First-principles data

Within HSE06, ZrNb₂CrC₄ (space group R3m, No. 160) is found to have a DOS within ~0.2 eV of E_F of 0.187 states/eV per atom, a spin polarization near the Fermi level of 4.66 % and a maximum local spin moment of 2.369 Bohr magnetons.

Within r2SCAN, Hf₄AuSnN₂ (space group P-6m2, No. 187) is found to have a DOS within ~0.2 eV of E_F of 0.349 states/eV per atom.

The (010) surface of Zr3Ti2TaN6 (space group C2/m) (4.7 Å film) was studied in r2SCAN, where its DOS within ~0.2 eV of E_F equals 0.548 states/eV per atom.

Within LDA, the (110) surface of K₂NaZnF₆ (space group Fm-3m, No. 225) (t_film = 11.7 Å) is found to have a DOS within ~0.2 eV of E_F of 0.729 states/eV per atom.

The (0001) surface of CoCu₆ (space group R-3m, No. 166) (t_film = 14.4 Å) was studied in BEEF-vdW, where its DOS within ~0.2 eV of E_F equals 0.467 states/eV per atom, its spin polarization near the Fermi level equals -32.52 % and its maximum local spin moment equals 1.602 Bohr magnetons.

The (110) surface of Fe₃PtPd₂ (space group Pmmm, No. 47) (t_film = 8.7 Å) was studied in r2SCAN, where its DOS within ~0.2 eV of E_F equals 0.691 states/eV per atom, its spin polarization near the Fermi level equals -58.16 % and its maximum local spin moment equals 3.313 Bohr magnetons.

The (001) surface of In₂Te (space group C2/m, No. 12) (t_film = 12.4 Å) was studied in r2SCAN, where its DOS within ~0.2 eV of E_F equals 0.210 states/eV per atom.

The (001) surface of IrGaGe₂ (space group Cmcm, No. 63) (t_film = 11.7 Å) was studied in PBEsol, where its DOS within ~0.2 eV of E_F equals 0.328 states/eV per atom.

Within SG4, the (100) surface of Ta2NbMo5 (space group I4/mmm) (11.2 Å film) is found to have a DOS within ~0.2 eV of E_F of 0.746 states/eV per atom.

The (100) surface of LaGa₂Al₄ (space group Cmmm, No. 65) (t_film = 10.6 Å) was studied in LDA, where its DOS within ~0.2 eV of E_F equals 0.437 states/eV per atom.

Within LDA+SOC, the (110) surface of Sc₃CoIn₂ (space group P4/mmm, No. 123) (t_film = 4.5 Å) is found to have a DOS within ~0.2 eV of E_F of 0.913 states/eV per atom and a maximum local spin moment of 0.000 Bohr magnetons.

A thin (110)-oriented layer of MnFe₃PtPd (~8 Å thick, indexed on the ordered crystal's axes, outermost Mn replaced by Ni) was studied in vdW-DF2 (remark: doubtful), where its DOS within ~0.2 eV of E_F equals 1.125 states/eV per atom, its spin polarization near the Fermi level equals -37.35 % and its maximum local spin moment equals 2.807 Bohr magnetons.

Within PBEsol, the (110) surface of Mn₂Au₃Al (space group P4mm, No. 99) (t_film = 4.8 Å) (remark: doubtful) is found to have a DOS within ~0.2 eV of E_F of 0.461 states/eV per atom and a spin polarization near the Fermi level of -19.37 %.

Within PBEsol+SOC, the (110) surface of Ba₂Cd (space group I4/mmm, No. 139) (t_film = 8.9 Å) is found to have a DOS within ~0.2 eV of E_F of 1.157 states/eV per atom.

Within N12, the (100) surface of Ag5Cu2 (space group C2/m) (4.7 Å film) is found to have a DOS within ~0.2 eV of E_F of 0.276 states/eV per atom.

Within HSE06, the (10-10) surface of Hf₂VC₃ (space group P-3m1, No. 164) (t_film = 5.5 Å) is found to have a DOS within ~0.2 eV of E_F of 0.149 states/eV per atom.